According to phonons at Γ and the response to a field (r2SCAN+rVV10), orthorhombic Sb3AsS6 (Pmc21) (temperature: 300, carriers: electrons, doping: 19) has a zero-frequency dielectric constant ε(0) given to AMSET of 79.3 and an effective energy of the polar optical phonons of 24 meV.

According to DFT (r2SCAN), orthorhombic Sn5La2 (Cmmm) has an E_f of -0.64 eV/atom.